Calculated properties

bare Cu(111), Cl atom (bonded to 3 Cu of the surface; one of 3 alike) of reacted PCl3 (split into P (on Cu) and 3 × Cl (on Cu)), coverage 1.14 per nm²
functional: r2SCAN+rVV10
remark: other products may be lower
shortest bond length Cl-Cu (to the surface): 2.32 Å
longest bond length Cl-Cu (to the surface): 2.40 Å
height above the adsorbate-free surface's top heavy atom: 1.9 Å